r2SCAN+D3(BJ)-ATM predicts that KTlO2 in P63/mmc has a softest optical mode frequency at q = 0 (negative if unstable) of 41.24 1/cm, an average high-frequency dielectric constant of 4.512 and a static refractive index n(0) averaged over directions of 2.124. DFT-PBEsol predicts that ZnGa2ZrN4 in I-4 (remark: doubtful) has a hole effective mass (harmonic mean over directions) of 1.047 mₑ. r2SCAN+SOC gives La4Pt4SbP3 in Imm2 (remark: doubtful: it includes the strain energy of another functional's geometry) a formation enthalpy of -1.5 eV atom⁻¹. DFT-r2SCAN predicts that MoW2N6 in C222 (at 1 GPa) has a softest optical mode frequency at q = 0 (negative if unstable) of -32.61 1/cm. rigid-ion Morse (force field) predicts that ordered Sn0.5Si0.5O2 in P2/c (remark: without LO-TO splitting) has a highest Γ-point phonon frequency of 910 1/cm. DFT-HSE06 gives BaPt2As in I-42d (remark: without LO-TO splitting) a highest Γ-point phonon frequency of 316 1/cm. DFT-HSE06 predicts that Ta3Tl in P4/mmm (at 1.5 GPa) has a mean atomic volume of 19 Å³/atom. DFT-HSE06 predicts that B2NAs in P-4m2 (+1.6% uniaxial strain along [001]) has an average transverse strain of -0.308 %. DFT (LDA) gives V3Cu in Cmmm (remark: without LO-TO splitting) a highest Γ-point phonon frequency of 283 1/cm. rVV10 predicts that Ca3Tl3SeS2Cl3 in Cm has a softest optical mode frequency at q = 0 (negative if unstable) of 41.33 1/cm. PET-OMAD-S (machine-learned potential) gives ordered Mg0.5Hg0.5S in P-4m2 a formation enthalpy of -0.8 eV atom⁻¹. DFT-r2SCAN gives ordered SrLaAgSe2.5S0.5 in C2/m a density of 5.476 g/cm3, a mean nearest-neighbor separation of 2.850 angstrom, an a-axis length of 18.76 angstrom, a unit-cell parameter b of 4.225 angstrom, a c-axis lattice parameter of 8.638 angstrom and an angle between the a and c axes of the conventional cell of 103.9 degrees. DFT-HSE06 gives GeCu2O4 in C2/c (+2.4% uniaxial strain along [100], other dimensions held) a calculated band gap of 3.2 eV. DFT-r2SCAN gives magnesiocoulsonite (MgV2O4) (+0.8% uniaxial strain along [001]) (remark: not the ground state; doubtful: the result may have an error that comes from the set-up or the analysis) a softest optical mode frequency at q = 0 (negative if unstable) of -1409 1/cm. DFT-r2SCAN predicts that ScFeGa5 in P4/mmm has a softest optical mode frequency at q = 0 (negative if unstable) of 96.31 1/cm. DFT-r2SCAN gives PdPt7Si4 in I-42m a mean atomic volume of 15 Å³/atom. AK13 predicts that In5ScN6 in P31m has an electron band mass of 0.22 mₑ. DFT-PBEsol predicts that BaYAgTe3 in Cmcm has a formation enthalpy of -1.3 eV atom⁻¹. AM05 predicts that rock-salt GaTe in Fm-3m has a density of states within about 0.2 eV of the Fermi energy of 0.396 states/eV per atom and an average Fermi velocity of 11.53 10⁵ m/s. DFT-PBEsol predicts that Mo3IrCuAl3 in P3m1 has a bulk modulus B_0 of 172 GPa. DFT-PBEsol gives AgGa2SbSe2 in I-4m2 (remark: without LO-TO splitting) a highest Γ-point phonon frequency of 240 1/cm. PBE0 gives cubic CdSe in F-43m (-3% uniaxial strain along [110]) a softest optical mode frequency at q = 0 (negative if unstable) of 163.9 1/cm. DFT-HSE06 gives Ba2LaNbO6 in I4/m (+0.8% uniaxial strain along [100]) (remark: without LO-TO splitting) a highest Γ-point phonon frequency of 782 1/cm. MS-PBEl gives D03 Cu3Al a density of states within about 0.2 eV of the Fermi energy of 0.262 states/eV per atom and an average Fermi velocity of 11.95 10⁵ m/s.